Q: What does r²SCAN give for tetragonal Li$_{2}$Zr$_{2}$Rh$_{2}$TlBi [#122]?
A: The atomic volume is 17.3 Å³/atom.